DFT results

Within DFT (r2SCAN), orthorhombic SbO5As (P212121, no. 19) is found to have a magnetic moment of 0.00 μB/atom.